Simulation summary

Within rVV10, C6H17SbN2O5 (space group P-1) is found to have an atomic volume of 8.7 Å³ per atom.
NbRuFeIn (space group F-43m) was studied in PET-OMat-S (machine-learned potential), where its ΔE_f equals -0.07 eV/atom.
Within TASK, BSe (space group R-3m) (at p = 1 GPa) is found to have a hole effective mass (harmonic mean over directions) of 0.530 m_0.
Y4AgAuZn2 (space group Pmm2) was studied in MACE-MPA-0 (machine-learned potential), where its bulk modulus K equals 64 GPa.
Within r2SCAN, In5SnSb2AsTe (space group P1) (under biaxial strain of +3% in the (001) plane) is found to have a unit-cell edge length a of 6.698 Å, a b-axis lattice constant of 8.191 Å, a c of 7.823 Å, a density of 5.334 g/cc, a mean nearest-neighbour distance of 2.779 Å and a smallest first-neighbour distance of antimony of 2.857 Å.
Chevrel-phase NpMo6Se8 was studied in PBEsol, where its density of electronic states g(E) within roughly 0.4 eV on either side of the Fermi level equals 0.642 states/eV per atom, its spin polarisation near the Fermi level equals 58.79 % and its max. atomic spin moment m_s equals 3.697 μB.
Ag2SiS3 (space group P21/c) (ε_[010] = +2%, uniaxial) was studied in GW (G0W0@r²SCAN), where its calculated bandgap energy equals 2.49 eV.
Within MS2, ZrRuFeSi (space group F-43m) (remark: doubtful: it includes the strain energy of another functional's geometry) is found to have a ΔE_f of -0.57 eV/atom.